Simulation summary

Compound & System & Method & Remark & Result \\
\hline
V_O defect in the interface region of a-HfO$_2$ on a-Al$_2$O$_3$ & 1.7 Å from interface 2 in a-HfO$_2$, coordinated by 1 Al and 2 Hf & HSE06 & one site in one model; this method missed its lab check & isotropic 177Hf hyperfine splitting constant of the atom bearing the most spin density, in the -1 charge state 176.3 MHz \\
O vacancy near the interface of monoclinic HfO$_2$(001) on amorphous SiO$_2$ & distance from interface 2 into m-HfO$_2$: 0.8 Å, site bonded to 2 hafnium atoms & HSE06 & one site in one model; this method missed its lab check & isotropic 177Hf hyperfine splitting constant of the atom bearing the most spin density, in the +1 charge state 418.7 MHz \\
O vacancy with added 2 H near the interface of amorphous HfO2 on monolayer WSe2 & 2.0 Å into the a-HfO$_2$ from interface 1 & HSE06+D3(BJ) & one site in one model; this method missed its lab check & isotropic 177Hf hyperfine splitting constant of the atom bearing the most spin density, in the +1 charge state 34.6 MHz \\